First-principles data

HSE06-D3(BJ) on r2SCAN+rVV10 geometries run on individual S atom on a suspended single-layer h-BN membrane with an isolated nitrogen monovacancy, the relaxed defect's two sides differ, and one is called the upper, where it lands from below finished: net spin moment = 1 μB, computed gap between the filled and empty levels at Γ (in a periodic sheet of 71 atoms) = 1.38 eV
DFT-HSE06 run on interstitial H near the interface of nitrided SiO2 on 4H-SiC(11-20), 6.8 Å into the 4H-SiC from interface 2, bonded to 1 C at charge +1, bonded to 4 Si at charge -1 (remark: one site in one model) finished: net spin moment (charge state -1) = 0.00 μB, length of the H atom's shortest bond, to Si (charge state -1) = 1.779 Å, intrinsic atomic orbital (IAO) charge of the H atom (charge state -1) = -0.31 e
DFT-HSE06 run on interstitial H near the interface of amorphous Al2O3 on β-Ga2O3(-201), amorphous Al2O3 layer, 5.3 Å away from interface 1, bonded to 1 oxygen when the charge is +1 and to 2 aluminum when it is -1 (remark: one site in one model) finished: net spin moment (charge state 0) = 1 μB, intrinsic atomic orbital (IAO) charge of the H atom (charge state 0) = 0.07 e, largest Hirshfeld spin of one atom, on H (charge state 0) = 0.48 μB
DFT-HSE06 run on oxygen vacancy with 2 incorporated hydrogen atoms near the interface of amorphous HfO2 on amorphous In2O3, 0.6 Å into the a-In2O3 from interface 1 (remark: one site in one model; the passivant doesn't stay bonded at the defect) finished: net spin moment (charge state +3) = 1 μB, largest Hirshfeld spin of one atom, on In (charge state +3) = 0.27 μB
DFT-HSE06 run on aluminum substituting for indium together with added hydrogen near the amorphous HfO2/amorphous In3GaZn2O8 interface, 1.5 Å into the a-In3GaZn2O8 from interface 1 (remark: one site in one model) finished: net spin moment (charge state -1) = 0.00 μB
DFT-HSE06 run on adatom of S on the S face on free-standing monolayer WSSe (Janus 2H) (remark: such sites, shapes and spins missed their lab check) finished: net spin moment (charge +1) = 1 μB, net spin moment (charge 0) = 0.0 μB, net spin moment (charge -1) = 1 μB
DFT-HSE06 run on vacancy of Sb beside a vacancy of Sb in free-standing monolayer antimonene (buckled honeycomb) (remark: such sites, shapes and spins missed their lab check) finished: net spin moment (charge 0) = 0.0 μB, net spin moment (charge -1) = 1 μB
DFT-HSE06 run on interstitial W inside the layer in free-standing monolayer WSe2 (2H) under 2% biaxial tension (remark: the same atoms are lower as another defect; such sites, shapes and spins missed their lab check) finished: net spin moment (charge +1) = 1 μB, net spin moment (charge 0) = 0.0 μB, net spin moment (charge -1) = 1 μB
DFT-HSE06 run on substitutional Nb at the W site in a freestanding 2H-WS2 monolayer under a tensile biaxial strain of 4% (remark: such sites, shapes and spins missed their lab check) finished: net spin moment (charge +1) = 0.0 μB, distance from the Nb atom to its nearest neighbour, S (charge +1) = 2.48 Å, Bader charge of the Nb atom (charge +1) = 1.74 e, net spin moment (charge 0) = 1 μB, distance from the Nb atom to its nearest neighbour, S (charge 0) = 2.48 Å, Bader charge of the Nb atom (charge 0) = 1.73 e
DFT-HSE06 run on Si dangling-bond center with three Si-O back bonds near the interface of nitrided SiO2 on (110)-oriented Si, 6.1 Å into the a-SiO2 from interface 1 (remark: one site in one model) finished: net spin moment (charge state +1) = 0.00 μB, length of the Si atom's shortest bond, to O (charge state +1) = 1.542 Å, intrinsic atomic orbital (IAO) charge of the Si atom (charge state +1) = 1.92 e
DFT-r2SCAN run on amorphous SiOₓ (x = 1.75) containing one interstitial Na atom, in charge state +1, mean value across supercells (remark: the glass is a bond-switching model) finished: net spin moment (at the start of migration) = 0 μB, distance from Na to its nearest atom (at the start of migration) = 2.35 Å, strain energy of the glass (at the start of migration) = 0.35 eV
DFT-HSE06 run on Se substitutional at the S site of freestanding single-layer 1T-ZrS2 (remark: such sites, shapes and spins missed their lab check) finished: net spin moment (charge +2) = 0.0 μB, distance from the Se atom to its nearest neighbour, S (charge +2) = 2.23 Å, Bader charge of the Se atom (charge +2) = -0.36 e, net spin moment (charge 0) = 0.0 μB, distance from the Se atom to its nearest neighbour, Zr (charge 0) = 2.70 Å, Bader charge of the Se atom (charge 0) = -1.02 e
DFT-HSE06 run on V_O with added S near the a-HfO2/a-InGaZn4O7 interface, 0.2 Å into the a-HfO2 from interface 1 (remark: one site in one model) finished: net spin moment (charge state 0) = 0.00 μB, length of the S atom's shortest bond, to Zn (charge state 0) = 2.268 Å, intrinsic atomic orbital (IAO) charge of the S atom (charge state 0) = -0.76 e
DFT-HSE06 run on Br substitutional at the Se site of freestanding single-layer 1T-PtSe2 (remark: the spin is unsure; such sites, shapes and spins missed their lab check) finished: net spin moment (charge -1) = 2 μB
DFT-HSE06 run on V_O near an interface of HfO2/SiO2/Si(110), 1.6 Å into the amorphous SiO2 from interface 2, the first interface of SiO2 with HfO2, at a site bonded to 2 Si (remark: one site in one model) finished: net spin moment (charge state +2) = 0.00 μB, shortest distance across the vacancy, Si-Si (charge state +2) = 4.97 Å
DFT-HSE06 run on an O vacancy with added N near the interface of amorphous SiO2 on amorphous InGaZnO4, 0.7 Å into the amorphous InGaZnO4 from interface 2 (remark: one site in one model) finished: net spin moment (charge state +1) = 0.00 μB, length of the N atom's shortest bond, to O (charge state +1) = 1.475 Å, intrinsic atomic orbital (IAO) charge of the N atom (charge state +1) = -0.75 e
DFT-HSE06 run on Si dangling bond (backed by two Ge and one Si) with Al in place of the Si near the interface of HfO2/SiO2 on Si0.75Ge0.25(001) strained to Si, Si0.75Ge0.25 side of interface 4, the lower (001) face of Si0.75Ge0.25 against SiO2, 0.6 Å in (remark: one site in one model) finished: net spin moment (charge state -1) = 1 μB, length of the Al atom's shortest bond, to Ge (charge state -1) = 2.432 Å, intrinsic atomic orbital (IAO) charge of the Al atom (charge state -1) = -0.06 e, largest Hirshfeld spin of one atom, on Al (charge state -1) = 0.45 μB
DFT-HSE06 run on V_O with added N near the a-Al2O3/a-InGaZnO4 interface, 0.4 Å into the a-Al2O3 from interface 2 (remark: one site in one model) finished: net spin moment (charge state +4) = 1 μB, length of the N atom's shortest bond, to O (charge state +4) = 1.28 Å, intrinsic atomic orbital (IAO) charge of the N atom (charge state +4) = 0.12 e, largest Hirshfeld spin of one atom, on N (charge state +4) = 0.51 μB
DFT-HSE06 run on three-coordinated Si dangling-bond site (all three neighbours Si) near the interface of Hf0.5Zr0.5O2/SiO2 on a Si(001) substrate, d = 0.6 Å into Si, interface 1: upper Si(001)/SiO2 (remark: one site in one model) finished: net spin moment (charge state -1) = 0.00 μB, length of the Si atom's shortest bond, to Si (charge state -1) = 2.392 Å, intrinsic atomic orbital (IAO) charge of the Si atom (charge state -1) = -0.32 e
DFT-HSE06 run on an O vacancy with added N near the interface of amorphous HfO2 on amorphous InGa3Zn2O8, 6.3 Å into the amorphous InGa3Zn2O8 from interface 1 (remark: one site in one model) finished: net spin moment (charge state 0) = 1 μB, length of the N atom's shortest bond, to Ga (charge state 0) = 1.905 Å, intrinsic atomic orbital (IAO) charge of the N atom (charge state 0) = -0.62 e, largest Hirshfeld spin of one atom, on N (charge state 0) = 0.78 μB
DFT-HSE06 run on an adatom of N on free-standing monolayer phosphorene (remark: the same atoms are lower as another defect; such sites, shapes and spins missed their lab check) finished: net spin moment (charge +1) = 0.0 μB, distance from the N atom to its nearest neighbour, P (charge +1) = 1.63 Å, height of the N atom above the sheet's outer atomic plane (charge +1) = 0.59 Å, Bader charge of the N atom (charge +1) = -2.01 e, net spin moment (charge 0) = 1 μB, distance from the N atom to its nearest neighbour, P (charge 0) = 1.60 Å
DFT-HSE06 run on a Si vacancy near the interface of pseudomorphic Si0.5Ge0.5 on Si(001), 0.7 Å into the Si from interface 1, at a site bonded to 1 Ge + 3 Si (remark: one site in one model) finished: net spin moment (charge state +1) = 1 μB, shortest distance across the vacancy, Si-Ge (charge state +1) = 3.09 Å, largest Hirshfeld spin of one atom, on Si (charge state +1) = 0.43 μB
DFT-HSE06 run on V_O near the a-HfO2/a-SiO2 interface, 2.7 Å from interface 1 in a-HfO2, coordinated by 3 Hf (remark: one site in one model) finished: net spin moment (charge state +1) = 1 μB, shortest distance across the vacancy, Hf-Hf (charge state +1) = 3.48 Å, largest Hirshfeld spin of one atom, on Hf (charge state +1) = 0.27 μB
rev-vdW-DF2 run on system of one Ne atom and a single unsupported 1H-TaS2 sheet without defects, translocation transition state finished: net spin moment = 0.00 μB
DFT-HSE06 run on Zr atom adsorbed on the surface of a freestanding 1T-ZrSe2 monolayer (remark: such sites, shapes and spins missed their lab check) finished: net spin moment (charge +1) = 3 μB, net spin moment (charge 0) = 2 μB, net spin moment (charge -1) = 1 μB, net spin moment (charge -2) = 0.0 μB
DFT-HSE06 run on vacant O site with NH introduced, near the interface of amorphous Al2O3 on amorphous InGa3Zn2O8, 0.7 Å into the a-Al2O3 from interface 1 (remark: one site in one model) finished: net spin moment (charge state +2) = 0.00 μB
DFT-HSE06 run on free-standing 1T-PtS2 ML with O2 in place of one S atom (remark: such sites, shapes and spins missed their lab check) finished: net spin moment (charge +1) = 1 μB, net spin moment (charge 0) = 0.0 μB, net spin moment (charge -1) = 1 μB
DFT-HSE06 run on Au_Mo defect in a free-standing 2H-MoS2 monolayer (remark: such sites, shapes and spins missed their lab check) finished: net spin moment (charge +2) = 1 μB, distance from the Au atom to its nearest neighbour, S (charge +2) = 2.36 Å, Bader charge of the Au atom (charge +2) = 0.26 e, distance from the Au atom to its nearest neighbour, S (charge +1) = 2.36 Å, Bader charge of the Au atom (charge +1) = 0.28 e, distance from the Au atom to its nearest neighbour, S (charge 0) = 2.35 Å
DFT-HSE06 run on Li atom adsorbed on the surface of a freestanding 1T-SnS2 monolayer (remark: such sites, shapes and spins missed their lab check) finished: net spin moment (charge +1) = 0.0 μB, distance from the Li atom to its nearest neighbour, S (charge +1) = 2.47 Å, height of the Li atom above the sheet's outer atomic plane (charge +1) = 1.37 Å, Bader charge of the Li atom (charge +1) = 0.91 e, net spin moment (charge -1) = 0.0 μB, distance from the Li atom to its nearest neighbour, S (charge -1) = 2.41 Å
DFT-HSE06 run on P-doped Janus 2H-MoSSe monolayer, P on the S sublattice, free-standing (remark: such sites, shapes and spins missed their lab check) finished: net spin moment (charge -1) = 0.0 μB, distance from the P atom to its nearest neighbour, Mo (charge -1) = 2.43 Å, Bader charge of the P atom (charge -1) = -0.46 e
DFT-HSE06 run on V_O near the a-Al2O3/a-In3GaZn2O8 interface, 4.2 Å from interface 1 in a-Al2O3, coordinated by 3 Al (remark: one site in one model) finished: net spin moment (charge state 0) = 0.00 μB, shortest distance across the vacancy, Al-Al (charge state 0) = 2.74 Å
DFT-HSE06 run on N vacancy near the interface of Si3N4 on the polar faces of Al0.25Ga0.75N, 5.8 Å into Al0.25Ga0.75N from interface 2, N-polarity (000-1) face of Al0.25Ga0.75N touching Si3N4, 2 bonds to Al and 2 to Ga (remark: one site in one model) finished: net spin moment (charge state +2) = 1 μB, shortest distance across the vacancy, Ga-Ga (charge state +2) = 3.45 Å, largest Hirshfeld spin of one atom, on Ga (charge state +2) = 0.19 μB